Computed values

PET-OMat-S (machine-learned potential) predicts that SrCoSi$_6$ (strontium cobalt silicide) (#123) has a Voigt–Reuss–Hill shear modulus of 41.03 GPa, a Hill-averaged Young's modulus of 106.8 GPa, a second-order elastic constant C$_{11}$ of 128.6 GPa, a second-order elastic constant C$_{12}$ of 57.83 GPa, a second-order elastic constant C$_{13}$ of 73.99 GPa and a second-order elastic constant C$_{33}$ of 139.8 GPa.
HSE03 predicts that V2Cu3Pd3 (C222) (remark: not the ground state) has a total magnetic moment per atom of 0.68 Bohr magnetons per atom.